DFT results

interstitial H defect in the near-interface region of a SiO2/4H-SiC(1-100) stack, 0.1 Å into the 4H-SiC from interface 1, bonded to 1 O at charge +1, bonded to 1 O at charge -1
functional: HSE
remark: one site in one model; its depth differs with its charge; this method missed its lab check
E_t − E_v (+1/0), 4H-SiC: 2.14 eV
E_C − ε(+1/0) of 4H-SiC: 1.00 eV
E_t − E_v (+1/0), a-SiO2: 4.28 eV
E_c − E(+1/0), amorphous SiO2: 3.19 eV